First-principles data

formula, space group, case, theory, result, lab value
CoMnSe3, P6322, -, r2SCAN+rVV10, density ρ 6.17 g/cc; energy relative to competing phases 135 meV atom⁻¹; cohesive energy per atom 3.77 eV per atom; N(EF) 0.36 per eV per atom, -
TiGa2Sn2, "Immm, orthorhombic", -, r²SCAN, density ρ 6.46 g/cc; energy relative to competing phases 215 meV atom⁻¹; cohesive energy per atom 3.45 eV per atom; N(EF) 0.46 per eV per atom, -
Sn3MoO6, P21/c, -, r2SCAN+rVV10, density ρ 6.02 g/cc; energy relative to competing phases 34 meV atom⁻¹; cohesive energy per atom 5.13 eV per atom; N(EF) 0.06 per eV per atom, -
Al2C, P-3m1, -, r²SCAN, density ρ 2.79 g/cc; energy relative to competing phases 58 meV atom⁻¹; cohesive energy per atom 5.05 eV per atom; N(EF) 0.09 per eV per atom, -
RuNb2O7, "P21, monoclinic", -, r2SCAN+rVV10, density ρ 5.63 g/cc; energy relative to competing phases 73 meV atom⁻¹; cohesive energy per atom 6.37 eV per atom, -
CoInSn2, "Immm, orthorhombic", -, r²SCAN, density ρ 8.00 g/cc; energy relative to competing phases 17 meV atom⁻¹; cohesive energy per atom 3.40 eV per atom; N(EF) 0.38 per eV per atom, -
bismuth oxide, "R3, rhombohedral", -, r²SCAN, density ρ 7.76 g/cc; energy relative to competing phases 135 meV atom⁻¹; cohesive energy per atom 3.77 eV per atom, "Bi2O3 (P21/c): cohesive energy = 3.61 eV per atom (heats of formation); Bi2O3 (α (bismite), P21/c): density = 9.371 g/cm³ (298 K, X-ray density)"
Al3Sn2F17, "R-3m, rhombohedral", -, r²SCAN, density ρ 3.66 g/cc; cohesive energy per atom 4.72 eV per atom, -
Ca5CAs2, "Pbam, orthorhombic", -, r2SCAN+rVV10, density ρ 2.99 g/cc; energy relative to competing phases 50 meV atom⁻¹; cohesive energy per atom 4.01 eV per atom, -
LaAl3O6, "C2/c, monoclinic", -, r2SCAN+rVV10, density ρ 4.64 g/cc; cohesive energy per atom 6.72 eV per atom, -
full-Heusler Fe2TaAl, Fm-3m, -, r²SCAN, density ρ 10.52 g/cc; energy relative to competing phases -36 meV atom⁻¹; cohesive energy per atom 5.51 eV per atom, -
Heusler Pd2TiSn, -, -, PBEsol, density ρ 9.71 g/cc; energy relative to competing phases 8 meV atom⁻¹; N(EF) 0.60 per eV per atom, -
GaS2, "Ima2, orthorhombic", -, r2SCAN+rVV10, density ρ 3.29 g/cc; energy relative to competing phases 54 meV atom⁻¹; cohesive energy per atom 3.69 eV per atom, -
BaTiO, "P-1, triclinic", -, r²SCAN, density ρ 4.43 g/cc; energy relative to competing phases 101 meV atom⁻¹; cohesive energy per atom 5.04 eV per atom; N(EF) 0.65 per eV per atom, -
SrW5Ge3, "Pmma, orthorhombic", -, r²SCAN, density ρ 12.02 g/cc; energy relative to competing phases 130 meV atom⁻¹; cohesive energy per atom 5.98 eV per atom; N(EF) 0.40 per eV per atom, -
YNbF6, "C2/m, monoclinic", -, r²SCAN, density ρ 3.67 g/cc; energy relative to competing phases 111 meV atom⁻¹; cohesive energy per atom 5.67 eV per atom, -
Zr2Ta6O19, "P63/mcm, hexagonal", -, r2SCAN+rVV10, density ρ 7.89 g/cc; cohesive energy per atom 7.55 eV per atom, -
Sc2ZrO5, "P1, triclinic", without spin polarization, r2SCAN+rVV10, density ρ 4.55 g/cc; cohesive energy per atom 7.36 eV per atom, -
Ca3ZnCoO6, "Cc, monoclinic", -, r2SCAN+U, density ρ 4.22 g/cc; energy relative to competing phases 97 meV atom⁻¹, -
Sc2CrMoN5, "P3m1, trigonal", -, r²SCAN, density ρ 5.62 g/cc; energy relative to competing phases 72 meV atom⁻¹; cohesive energy per atom 5.82 eV per atom; N(EF) 0.06 per eV per atom, -
SrRh2Se4, "R-3m, rhombohedral", -, r²SCAN, density ρ 6.39 g/cc; energy relative to competing phases 206 meV atom⁻¹; cohesive energy per atom 4.09 eV per atom, -
La2NiInO6, "P21/c, monoclinic", -, r2SCAN+U, density ρ 7.01 g/cc; energy relative to competing phases 34 meV atom⁻¹, -
Ba3CaGeN4, "P21/c, monoclinic", -, r²SCAN, density ρ 5.51 g/cc; energy relative to competing phases 28 meV atom⁻¹; cohesive energy per atom 4.22 eV per atom, -
Ag5PO4, "I-4, tetragonal", -, r2SCAN+rVV10, density ρ 7.57 g/cc; energy relative to competing phases 128 meV atom⁻¹; cohesive energy per atom 3.95 eV per atom, -